Calculated properties

Q: What does PBEsol give for a (1 0 0)-oriented surface of CoPdAs6 [C2/m, #12] (8.4 Å film)?
A: The nearest-neighbor distance averaged over all atoms is 2.353 Å, the separation of the film's two opposite outermost atomic planes is 7.176 Å and the smallest interatomic separation is 2.295 Å.

Task: estimate the r2SCAN+rVV10 result for a (1 0 1)-oriented surface of Ti2Ni2Ga [P4/mbm, #127] (9.6 Å film).
Answer: surface energy per unit area 2.40 J m-2